formula & case & functional & remark & turning-point distance for a collision energy of 1 eV [Å] & turning-point distance for a collision energy of 3 eV [Å] & turning-point distance for a collision energy of 10 eV [Å] & turning-point distance for a collision energy of 30 eV [Å] & turning-point distance for a collision energy of 100 eV [Å] & turning-point distance for a collision energy of 300 eV [Å] \\
\hline
single gas-phase pair of neutral Al and Kr atoms & head-on approach along the lowest potential curve found, at the stated c.m. energy & scalar-relativistic ωB97M-V & not checked against measurements & 2.351 & 2.000 & 1.640 & 1.334 & 0.995 & 0.722 \\